- bare C54-TiSi2(001), surface Ti atom (bonded to 8 Si, and to Br of the adsorbate; 0.1 Å above the adsorbate-free surface's top heavy atom) beside reacted HBr (split into Br (on Ti) and H (on Si and Ti)), coverage 0.64 per nm²: r2SCAN+rVV10 (remark: the thin slab distorts; the surface is metastable, as it has a lower form; other products may be lower) shortest bond length Ti-Si 2.62 Å, longest bond length Ti-Si 2.99 Å, bond length Ti-Br (to the adsorbate) 2.43 Å